| Formula | Case | Method | Remark | Result |
|---|---|---|---|---|
| 2×1 reconstruction of the clean Si(001) surface | reaction GeH4(g) → GeH3* + H* (dissociative adsorption) at facing atoms of two dimer rows (bare Si and bare Si), 2.36 nm² cell | RPBE//r2SCAN+rVV10 | r2SCAN+rVV10 missed its lab check on barriers; a state with two lone dangling bonds may have a lower, spin-polarized form | activation barrier (from the adsorbed state) 0.10 eV; transition-state energy (relative to the separated reactants) 0.22 eV; reverse barrier 1.60 eV; overall barrier (largest rise from any state to a later one) 0.22 eV |
| α-cristobalite SiO2(101) with 4.9 single silanols per nm² | etch step (*O)3TiF + H2O(g) → (*O)2TiF(OH)···*OH (H2O adding across the Ti-O back bond; Ti in place of the reacting Si atom), 1.63 nm² cell | HSE06-D3(BJ)//r2SCAN+rVV10 with a CCSD(T) cluster correction | r2SCAN+rVV10 missed its lab check on barriers | activation barrier (from the adsorbed state) 0.82 eV; transition-state energy (relative to the separated reactants) 0.16 eV; reverse barrier 0.28 eV |